Computed values

tetragonal strontium gallium tantalate (Sr2GaTaO6) (I4/m) was studied in DFT-HSE06, where its minimum vertical separation between the two lowest conduction bands near the CBM (HSE06, up to 5 eV) equals 0.04 eV. Within HSEsol, tetragonal Na16Rb8Sb7Se32Ta (I-42m) is found to have a formation enthalpy of -0.91 eV per atom.